Calculated properties

Calculations on KRbZrClI3Br2 [P1, #1] with PET-OMat-S (machine-learned potential) yield an elastic Debye temperature of 76.47 K.
With HSE06 hybrid DFT, we obtain for CuSbS [Pmn2_1, #31] an elastic Debye temperature of 222.3 K.
With DFT (PBEsol), we obtain for hafnium iridium silicide (Hf2IrSi2) [Immm, #71] an elastic Debye temperature of 386.6 K.
Calculations on intermetallic IrCu3Al2 [Cmmm, #65] with DFT (PBEsol) yield an elastic Debye temperature of 370.9 K.